Calculated properties

At the r2SCAN+D3(BJ) level, ordered MoS0.5Se1.5 (C2/m, monoclinic) shows a volume of 19.9 Å^3/atom.

At the HSE12s level, La3YLu2Se3S3 (Cm) shows a volume of 23.9 Å^3/atom.

At the SevenNet-l3i5 (machine-learned potential) level, TaRuIrAl (Pmmm, orthorhombic) shows a volume of 15.0 Å^3/atom.

At the MACE-MPA-0+D3(BJ) (machine-learned potential) level, InGaAl2P4 (Cm, monoclinic) (under biaxial strain of -3% in the (001) plane) shows a volume of 20.9 Å^3/atom.

According to HISS, Be2CuAlTe4 (I-42m, tetragonal) (at p = 4.5 GPa) has a volume of 23.2 Å^3/atom.

According to hybrid DFT (HSE06), YRh2GaBC (Fmm2, orthorhombic) has a volume of 14.4 Å^3/atom.

According to DFT-PBEsol, Sr3ZnCuO5 (Imm2, orthorhombic) has a volume of 13.9 Å^3/atom.

At the DFT-PBEsol level, LiNaMoS4 (I-4) shows a volume of 28.1 Å^3/atom.

According to OFR2, LaNiP (I41md, tetragonal) has a volume of 18.7 Å^3/atom.

At the HISS level, Si6GeCSn4 (C2, monoclinic) (under biaxial strain of -1.2% in the (001) plane) shows a volume of 21.9 Å^3/atom.

At the Tersoff (force field) level, zincblende Si0.5Ge0.5 (F-43m, cubic) (+0.75% [110] uniaxial strain) shows a volume of 21.4 Å^3/atom.

At the r2SCAN+D3(BJ) level, Al5P4Sb (Cm) shows a volume of 21.8 Å^3/atom.